Calculated properties

At the r²SCAN level, a pair of F atoms, each substituting for Cu, in Cu (Fm-3m) (108-site cell, d_pair = 2.53 Å, site-to-site distance 3.57 Å, 4 host neighbors in common) shows a relaxation volume difference ΔΩ_rel (pair minus sum of isolated defects) of 0.4 Å^3, a greatest distance moved by a host atom of 0.09 Å, a q_Bader(F) of -0.76 e, a shortest F-Cu interatomic distance of 2.21 Å and an off-center displacement of F of 0.53 Å.